{"formula": "VIrO5", "sg": "C2/c", "case": "neutral Ir vacancy, 28-atom cell, from the pure elements", "xc": "r2SCAN+D3(BJ)", "formation energy [eV]": 6.37}
{"formula": "Ni5V3", "sg": "Pbam", "case": "neutral missing Ni atom (site 1 of 3), 32-atom supercell, Ni-rich conditions", "xc": "r²SCAN", "formation energy [eV]": 2.15}
{"formula": "Hf3Se2", "case": "neutral missing Se atom in a sheet, 20-atom supercell, Hf-rich conditions", "xc": "N12", "formation energy [eV]": 1.33}
{"formula": "GeSi2Ti6", "sg": "P31m", "case": "neutral missing Ti atom (4-fold site), 54-atom supercell, referenced to the pure elements", "xc": "r2SCAN+SOC", "formation energy [eV]": 2.58}
{"formula": "SiSn", "sg": "P2/m", "case": "neutral Si antisite on the Sn site (next to 4 Sn), 24-atom supercell, Sn-rich conditions", "xc": "PET-OMAD-S (machine-learned potential)", "formation energy [eV]": -0.41}
{"formula": "AsKNa2S4", "sg": "I-42m", "case": "neutral As antisite on the Na site, 32-atom supercell, referenced to the pure elements", "xc": "GGA-PBEsol", "formation energy [eV]": 3.27}
{"formula": "Ge2Si9Sn5", "sg": "P1", "case": "neutral Si antisite on the Ge site (next to 1 Ge, 1 Si and 2 Sn), 32-atom supercell, referenced to the pure elements", "xc": "HSE06", "remark": "doubtful: it includes the strain energy of another functional's geometry", "formation energy [eV]": 0.05}
{"formula": "Al4Ga4Se5Te3", "sg": "P3m1", "case": "neutral missing Te atom (site 2 of 3), 48-atom supercell, referenced to the pure elements", "xc": "PET-OMat-S+D3(BJ) (machine-learned potential)", "formation energy [eV]": 1.64}
{"formula": "GaNZr2", "sg": "R3m", "case": "neutral missing N atom, 28-atom supercell, referenced to the pure elements", "xc": "r2SCAN+D3(BJ)", "formation energy [eV]": 4.93}
{"formula": "ZnTiNb2O8", "sg": "P2", "case": "neutral Ti-on-Nb antisite (6-fold site), 24-atom cell, from the pure elements", "xc": "AM05", "remark": "doubtful: it includes the strain energy of another functional's geometry", "formation energy [eV]": 1.36}
{"formula": "Cd5Mg3S6Se2", "sg": "Cm", "case": "neutral Mg interstitial, 32-atom supercell, referenced to the pure elements", "xc": "PET-OMAD-S (machine-learned potential)", "formation energy [eV]": 1.52}
{"formula": "Ge3Se5Sn3Te", "sg": "P1", "case": "neutral Sn antisite on the Ge site (next to 6 Se), 36-atom supercell, referenced to the pure elements", "xc": "HSE06", "remark": "doubtful: it includes the strain energy of another functional's geometry", "formation energy [eV]": -0.46}
{"formula": "AgIrSc2", "sg": "Fm-3m", "case": "neutral missing Sc atom, 32-atom supercell, referenced to the pure elements", "xc": "r²SCAN", "remark": "doubtful", "formation energy [eV]": 2.90}
{"formula": "CaIrPtSi2", "sg": "P4/nmm", "case": "neutral Si interstitial, 30-atom supercell, referenced to the pure elements", "xc": "BLYP", "remark": "doubtful: it includes the strain energy of another functional's geometry", "formation energy [eV]": 4.09}
{"formula": "Cd4S3Se", "sg": "Pm", "case": "neutral Cd interstitial, 32-atom supercell, referenced to the pure elements", "xc": "HSE06", "remark": "doubtful: it includes the strain energy of another functional's geometry", "formation energy [eV]": 2.49}
{"formula": "Al5As2GaP4", "sg": "Cm", "case": "neutral missing As atom (next to 2 Al and 2 Ga), 36-atom supercell, referenced to the pure elements", "xc": "r²SCAN", "remark": "doubtful", "formation energy [eV]": 3.94}